Calculated properties

According to DFT-PBEsol, Cd2HgZn3S6 (P3m1) (-2% biaxial strain in the (10-10) plane) has a lowest optical phonon at the zone centre (negative if imaginary) of 21.32 cm⁻¹. According to PET-OMat-S (machine-learned potential), rhombohedral LiIrBi₂O₆ (lithium iridium bismuth oxide) (#146) (biaxial ε_∥ = -2.4%, (112̄0) plane) has a lowest optical phonon at the zone centre (negative if imaginary) of 91.50 cm⁻¹.